DFT results

- α-cristobalite SiO2(101) with 4.9 single silanols per nm², N atom (in C6H18N3O3Zr; bonded to 2 C and Zr; one of 3 alike) of the adsorbed product of the step O-Zr(NMe2)3* + O3 → O-Zr(NMe2)2(NMeCH2-OOOH)* (earlier: Zr(NMe2)4 binds at O-H and loses NMe2 as HNMe2), coverage 0.61 per nm²: HSE06 ΔSCF on r2SCAN+rVV10 geometries (remark: not checked against measurements; the product may have lower forms) N 1s core-electron binding energy shift (ΔCEBE) from N attached to 2 C and one Zr in gaseous Zr(N(CH3)2)4 0.51 eV
- HfO2 on (0001) GaN, N atom (bonded to 4 Ga at 1.91 to 2.00 Å; 2.0 Å from the defect's centre; 1.5 Å into the GaN from the interface at the Ga face (0001) of GaN) at a Ga dangling bond (backed by three N) (charge 0; spin moment 1 μB; 0.7 Å into the GaN from the interface at the Ga face (0001) of GaN) in a stack: r2SCAN ΔSCF on HSE06 geometries (remark: atoms' shifts narrowly missed their lab check; one small model of the interface; the mean of any spin-split line) N 1s BE shift vs. the same atom without the defect -0.09 eV
- Si3N4 on the polar faces of Al0.25Ga0.75N, N atom (bonded to 3 Si at 1.73 to 1.88 Å; 3.5 Å from the defect's centre; 3.7 Å into the amorphous Si3N4 from the interface at the metal face (0001) of Al0.25Ga0.75N) at an N vacancy (charge -1; 5.3 Å into the amorphous Si3N4 from the interface at the N face (000-1) of Al0.25Ga0.75N) in a stack: PBEsol ΔSCF on HSE06 geometries (remark: atoms' shifts narrowly missed their lab check; one small model of the interface; includes this model's interface dipole) N 1s XPS chemical shift relative to the average binding energy inside defect-free Al0.25Ga0.75N -0.43 eV, N 1s initial-state shift with respect to the average binding energy in the interior of the Al0.25Ga0.75N without the defect -0.83 eV, final-state contribution to the N 1s binding-energy shift relative to the mean line inside defect-free Al0.25Ga0.75N 0.40 eV
- Si3N4 on (001) silicon, N atom (bonded to 3 Si at 1.67 to 1.73 Å; 4.3 Å from the defect's centre; 3.7 Å into the amorphous Si3N4 from the other interface) at interstitial H (charge -1; 4.6 Å into the amorphous Si3N4 from the interface) in a stack: PBEsol ΔSCF on HSE06 geometries (remark: atoms' shifts narrowly missed their lab check; one small model of the interface) N 1s BE shift vs. the same atom without the defect -0.14 eV, N 1s chemical shift due to initial-state effects, relative to the same atom in the defect-free system -0.13 eV, ΔE_B^final(N 1s), screening term only, vs. the same atom without the defect -0.01 eV
- clean C54-TiSi2(001), N atom (bonded to 2 Si and 2 Ti of the surface) of reacted Co(CO)3(NO) (split into C3CoO3 (on Si and Ti), N (on Si and Ti) and O (on Si and Ti)), at a coverage of 0.64/nm²: RPBE ΔSCF on r2SCAN+rVV10 geometries (remark: not checked against measurements; the thin slab distorts; the surface is metastable, as it has a lower form; other products may be lower) N 1s BE shift (adsorbate-free surface WF added, ref. N bound to O and Co in Co(CO)3(NO) gas) -7.74 eV
- OH-terminated m-HfO2(-111) (terminal OH: 2.3 nm⁻², bridging OH: 2.3 nm⁻²), N atom (in C16H40N4Ta; bonded to C and Ta) of reacted Ta(NtBu)(NEt2)3 (turned into C16H40N4Ta (with H from the slab, on O)), at a coverage of 0.57/nm²: HSE06 ΔSCF on r2SCAN+rVV10 geometries (remark: not checked against measurements; other products may be lower) core-level N 1s binding-energy shift (relative to N bonded to C and Ta in gaseous Ta(NtBu)(NEt2)3) -0.19 eV
- O-covered Ir(111) (0.25 ML, fcc sites, 2×2), N atom (bonded to 2 C and Zr; N-C 1.45 Å, N-Zr 2.11 Å) of intact adsorbed ZrCp(NMe2)3, at a coverage of 0.98/nm²: PBEsol ΔSCF on r2SCAN+rVV10 geometries (remark: not checked against measurements; the hole is probably overscreened in this small cell; a charge-transfer final state, so the main line may lie higher) core-level N 1s binding-energy shift (relative to N bonded to 2 C and Zr in gaseous ZrCp(NMe2)3, a mean over 3 such atoms, after adding the adsorbate-free surface's work function) 0.22 eV
- β-Si3N4 (P63/m), B on Si's site next to Hf on Si's site, charge -1, atom: N with 1 B at 1.52 Å, 1 Si at 1.67 Å and 1 Hf at 1.97 Å, 1.5 Å from the defect: PBEsol ΔSCF on r2SCAN geometries (remark: such values missed their lab check) N 1s binding energy shift with respect to the corresponding site in the pristine bulk -1.65 eV, ΔE_B(N 1s) relative to the perfect-crystal N site average -1.94 eV
- SiO2 on (1-100) GaN, N atom (bonded to 4 Ga at 1.92 to 1.99 Å; 3.3 Å from the defect's centre; 3.5 Å into the GaN from the interface) at an N vacancy (charge -1; 4.4 Å into the GaN from the interface) in a stack: PBEsol ΔSCF on HSE06 geometries (remark: atoms' shifts narrowly missed their lab check; one small model of the interface) N 1s BE shift vs. the same atom without the defect -0.69 eV, N 1s chemical shift due to initial-state effects, relative to the same atom in the defect-free system -0.58 eV, ΔE_B^final(N 1s), screening term only, vs. the same atom without the defect -0.11 eV
- wurtzite gallium nitride, nearest-neighbor F_N–Mg_Ga pair, charge -1, atom: N with 3 Ga at 1.88 to 1.92 Å and 1 Mg at 2.02 Å, 2.0 Å from the defect: r2SCAN ΔSCF (remark: such values missed their lab check) ΔBE(N 1s) vs. defect-free bulk -1.14 eV, N 1s BE shift due to initial-state effects, relative to the perfect lattice -1.30 eV, screening contribution to the N 1s binding-energy shift with respect to the pristine crystal 0.16 eV
- Ge(100)-(2×1) slab with one SH at the same end of every dimer in a row and one H at the opposite end, N atom (in C6H18HfN3; bonded to 2 C and Hf; one of 3 alike) of the adsorbed product of the step S-H* + Hf(NMe2)4 → S-Hf(NMe2)3* + HNMe2, at a coverage of 0.78/nm²: r2SCAN ΔSCF on r2SCAN+rVV10 geometries (remark: not checked against measurements; the product may have lower forms) shift of the nitrogen 1s binding energy from that of nitrogen bonded to 2 C and one Hf in tetrakis(dimethylamino)hafnium vapour -0.05 eV, initial-state (IS) shift of the N 1s core-electron binding energy from that of N attached to 2 C and Hf in gaseous Hf[N(CH₃)₂]₄ 1.09 eV, core-hole screening contribution to the N 1s core-level shift with respect to N bound to 2 C and Hf in gas-phase TDMAH -1.14 eV
- bare W(110), N atom (bonded to 2 C and Zr, and to W of the surface; one of 2 alike) of intact adsorbed ZrCp(NMe2)3, coverage 0.88 per nm²: r2SCAN ΔSCF on r2SCAN+rVV10 geometries (remark: not checked against measurements; partly dissociated, with a bond stretched by over 18%) core-level N 1s binding-energy shift (relative to N bonded to 2 C and Zr in gaseous ZrCp(NMe2)3, a mean over 3 such atoms, after adding the adsorbate-free surface's work function) 0.81 eV, initial-state part of the N 1s shift (relative to N bonded to 2 C and Zr in gaseous ZrCp(NMe2)3, a mean over 3 such atoms, after adding the adsorbate-free surface's work function) 2.86 eV, final-state (screening) part of the N 1s shift (relative to N bonded to 2 C and Zr in gaseous ZrCp(NMe2)3, a mean over 3 such atoms, after adding the adsorbate-free surface's work function) -2.05 eV
- TiO2(001) (anatase, hydroxylated, terminal OH at 4.7 nm⁻²), N atom (in C10H31N5Ta; bonded to H, 2 C and Ta) of reacted Ta(NMe2)5 (turned into C10H31N5Ta (with H from the slab, on O)), at a coverage of 0.78/nm²: PBEsol ΔSCF on r2SCAN+rVV10 geometries (remark: not checked against measurements; the real surface's full reconstruction is left out; other products may be lower) N 1s BE shift, ref. N bonded to 2 C and Ta in gaseous Ta(NMe2)5, averaged over 5 such atoms 1.92 eV
- Si(100)-(2×1) slab with one OH at the same end of every dimer in a row and one H at the opposite end, N atom (in a molecule with no bond to the surface; bonded to N and C; accepting an H bond from O) of intact adsorbed benzotriazole, at a coverage of 0.85/nm²: PBEsol ΔSCF on r2SCAN+rVV10 geometries (remark: not checked against measurements; the surface is metastable, as it has a lower form; less sure, as electrons probably drifted into a level that the hole pulls down) core-level N 1s binding-energy shift (relative to N bonded to N and C in gaseous benzotriazole) -0.32 eV
- clean (110) surface of GaAs, N atom (bonded to 2 C and Hf; one of 2 alike) of intact adsorbed HfCp(NMe2)3, at a coverage of 0.74/nm²: HSE06 ΔSCF on r2SCAN+rVV10 geometries (remark: not checked against measurements) N 1s binding-energy shift relative to gas-phase HfCp(NMe2)3 (N bonded to 2 C and Hf), averaged over 3 atoms of this kind 0.24 eV
- wurtzite aluminum nitride (P63mc), nearest-neighbor Ga_Al–Y_Al pair, charge 0, atom: N with 2 Al at 1.86 Å, 1 Ga at 1.93 Å and 1 Y at 2.19 Å, 1.9 Å from the defect: HSE06 ΔSCF on r2SCAN geometries (remark: such values missed their lab check) ΔBE(N 1s) vs. defect-free bulk -0.35 eV